Computed values

r²SCAN predicts that MnSeF (P3m1) (remark: doubtful: it includes the strain energy of another functional's geometry) has a formation energy per atom of -1.57 eV per atom.
LDA predicts that Lu2IrNi3 (R-3m) has a formation energy per atom of -0.64 eV per atom.
LDA predicts that CeSH (P6<sub>3</sub>/mmc) has a formation energy per atom of -1.59 eV per atom.
LDA gives CaPdGa<sub>2</sub>Si (Imm2) (remark: doubtful: it includes the strain energy of another functional's geometry) a formation energy per atom of -0.62 eV per atom.
LDA gives Mg<sub>3</sub>Zn<sub>3</sub>Se<sub>4</sub>Te<sub>2</sub> (P3m1) (remark: doubtful: it includes the strain energy of another functional's geometry) a formation energy per atom of -0.81 eV per atom.
LDA gives Na2CdSnSe3S (P1) (remark: doubtful: it includes the strain energy of another functional's geometry) a formation energy per atom of -0.71 eV per atom.
HSE06+D3(BJ) predicts that I<sub>4</sub>Br<sub>3</sub>F (Imm2) has a formation energy per atom of -0.57 eV per atom.
LDA gives ordered Cd<sub>0.5</sub>Hg<sub>0.25</sub>Zn<sub>0.25</sub>Te (Pm) a formation energy per atom of -0.32 eV per atom.
PET-OMAD-S (machine-learned potential) predicts that ordered Mg<sub>0.5</sub>Cd<sub>0.5</sub>SiP<sub>2</sub> (I-4) has a formation energy per atom of -0.31 eV per atom.
GGA-PBEsol gives HfZrZnN (C2/m) a formation energy per atom of -1.07 eV per atom.
r²SCAN gives HfZn2Si (P4/mmm) a formation energy per atom of -0.32 eV per atom.
rVV10 predicts that Ge2ScSbSe5 (R3m) has a formation energy per atom of -0.61 eV per atom.
HSE06 predicts that SrMgPtGe<sub>2</sub> (I-4m2) has a formation energy per atom of -0.69 eV per atom.
GGA-PBEsol gives ordered Al<sub>0.75</sub>In<sub>0.25</sub>P<sub>0.25</sub>As<sub>0.75</sub> (Cm) a formation energy per atom of -0.20 eV per atom.
GGA-PBEsol predicts that thortveitite-type Sc<sub>2</sub>Ge<sub>2</sub>O<sub>7</sub> has a formation energy per atom of -2.63 eV per atom.
HSE06 gives BaTiNb<sub>2</sub>O<sub>8</sub> (P-3m1) a formation energy per atom of -2.94 eV per atom.